Calculated properties

[r2SCAN] Ba2NbO3N (space group Cmcm, No. 63): linear pressure coefficient of E_g = -6.1 meV/GPa, computed derivative of the band gap with respect to ln V = 0.69 eV, computed dE_g^dir/d ln V = 0.69 eV, bulk modulus B = 113 GPa
[r2SCAN] Tl4V2O7 (space group P-3m1): linear pressure coefficient of E_g = -71.0 meV/GPa, computed derivative of the band gap with respect to ln V = 2.60 eV, computed dE_g^dir/d ln V = 2.60 eV, bulk modulus B = 36.6 GPa
[r²SCAN+rVV10] C7H6ClNO4S (space group P-1): linear pressure coefficient of E_g = -137 meV/GPa, computed derivative of the band gap with respect to ln V = 2.10 eV, computed dE_g^dir/d ln V = 1.91 eV, bulk modulus B = 15.3 GPa
[r²SCAN+U+rVV10] TiH2Cl3 (space group P63/mmc, No. 194): linear pressure coefficient of E_g = -38.5 meV/GPa, computed derivative of the band gap with respect to ln V = 0.39 eV, computed dE_g^dir/d ln V = 0.39 eV, slope of ln(magnetic moment) vs. ln(volume) = 0.23, bulk modulus B = 10.0 GPa
[r2SCAN] K3AuSn4 (space group Pmmn, No. 59): linear pressure coefficient of E_g = -117 meV/GPa, computed derivative of the band gap with respect to ln V = 1.84 eV, bulk modulus B = 15.8 GPa
[r²SCAN+rVV10] MnGeS4 (space group C2/m, No. 12): linear pressure coefficient of E_g = -164 meV/GPa, computed derivative of the band gap with respect to ln V = 4.50 eV, computed dE_g^dir/d ln V = 5.16 eV, slope of ln(magnetic moment) vs. ln(volume) = 0.22, bulk modulus B = 27.3 GPa
[r2SCAN] K2Mn3S4 (space group P2/c, No. 13): linear pressure coefficient of E_g = -64.5 meV/GPa, computed derivative of the band gap with respect to ln V = 1.89 eV, computed dE_g^dir/d ln V = 2.33 eV, slope of ln(magnetic moment) vs. ln(volume) = 0.20, bulk modulus B = 29.3 GPa
[r2SCAN] BaGaGeH (space group P3m1): linear pressure coefficient of E_g = 101 meV/GPa, computed derivative of the band gap with respect to ln V = -4.82 eV, computed dE_g^dir/d ln V = -4.82 eV, bulk modulus B = 47.8 GPa
[r²SCAN+U] K2Co(SO4)2·6H2O Tutton's salt: linear pressure coefficient of E_g = -19.6 meV/GPa, computed derivative of the band gap with respect to ln V = 0.55 eV, computed dE_g^dir/d ln V = 0.53 eV, slope of ln(magnetic moment) vs. ln(volume) = -0.01, bulk modulus B = 27.8 GPa
[r²SCAN+U] A-site-ordered perovskite YCu3Fe4O12: linear pressure coefficient of E_g = -7.2 meV/GPa, computed derivative of the band gap with respect to ln V = 1.52 eV, computed dE_g^dir/d ln V = 1.68 eV, slope of ln(magnetic moment) vs. ln(volume) = 0.14, bulk modulus B = 211 GPa
[r²SCAN+U] Mg3Ti4(PO4)6 (space group P-1, No. 2): linear pressure coefficient of E_g = 3.2 meV/GPa, computed derivative of the band gap with respect to ln V = -0.37 eV, computed dE_g^dir/d ln V = -0.46 eV, slope of ln(magnetic moment) vs. ln(volume) = 0.12, bulk modulus B = 114 GPa
[r²SCAN+U] BaSr2CoF8 (space group P2/m, No. 10): linear pressure coefficient of E_g = 5.6 meV/GPa, computed derivative of the band gap with respect to ln V = -0.40 eV, computed dE_g^dir/d ln V = -0.40 eV, slope of ln(magnetic moment) vs. ln(volume) = 0.02, bulk modulus B = 71.1 GPa